First-principles data

the reaction Ru(dmpd)* → Ru(CH3C(CH2)CHC(CH2)CH2)* + H* on Ru(10-15), dmpd: 2,4-dimethylpentadienyl by rev-vdW-DF2 → d(C–H) at the transition state for the bond being cleaved 1.44 Å, modulus of the imaginary harmonic frequency of the transition structure on a rigid slab 717 1/cm, net adsorbate charge at the transition state from Bader analysis -0.32 e, ZPE correction to the forward barrier -0.14 eV